Hg3SSe7Zn5 [Pm], V_Zn× defect (site 4 of 5), 32-atom simulation cell / GGA-PBEsol / theoretical max. energy gap near EF: 0.385 eV / theoretical highest occupied to lowest unoccupied eigenvalue gap: 0.000 eV
AlCTa2 MAX phase [P63/mmc], Ti_Ta defect, 1 out of 16 / optB86b-vdW / DOS near EF (about ±0.4 eV): 0.317 states/eV per atom